Computed values

Within LDA, the CoPtNi3(11-20) surface [No. 160] (6.4 Å thick layer) (remark: doubtful: it includes the strain energy of another functional's geometry) is found to have a γ_surf of 2.96 J m⁻². Within MACE-MPA-0 (machine-learned potential), the Cd2ZnSeTe2(010) surface [No. 8] (6.6 Å thick layer) is found to have a γ_surf of 0.21 J m⁻². the CaPtGeSi2(100) surface [No. 107] (12.8 Å thick layer) was studied in HSE06 (remark: doubtful: it includes the strain energy of another functional's geometry), where its γ_surf equals 0.92 J m⁻². the VNi3(10-10) surface [No. 194] (8.5 Å thick layer) was studied in r2SCAN, where its γ_surf equals 2.56 J m⁻². the TlInF3(110) surface [No. 12] (8.4 Å thick layer) was studied in vdW-DF-cx (remark: doubtful: it includes the strain energy of another functional's geometry), where its γ_surf equals 0.34 J m⁻². Within r2SCAN, the (110) surface of NbVMo2 [Fm-3m] (6.6 Å film) is found to have a γ_surf of 2.89 J m⁻². the BaNi2Ge(11-20) surface [No. 166] (4.1 Å thick layer) was studied in PBEsol, where its γ_surf equals 1.10 J m⁻². Within PBEsol, the Zr2Ag3(110) surface [No. 139] (7.1 Å thick layer) is found to have a γ_surf of 1.58 J m⁻². Within r2SCAN+D4, the (100) surface of Zn3SSe2 [I-4m2] (5.9 Å film) (remark: doubtful: it includes the strain energy of another functional's geometry) is found to have a γ_surf of 0.59 J m⁻². the HfRhAs(10-10) surface [No. 189] (22.9 Å thick layer) was studied in PET-MAD-S 1.6 (machine-learned potential), where its γ_surf equals 2.10 J m⁻². Within HISS, the (11-20) surface of Li4SrAs2 [R-3m] (8.7 Å film) (remark: doubtful: it includes the strain energy of another functional's geometry) is found to have a γ_surf of 0.80 J m⁻². the Pb2Cd2SnSe5(11-20) surface [No. 166] (8.4 Å thick layer) was studied in SevenNet-0 (machine-learned potential), where its γ_surf equals 0.15 J m⁻².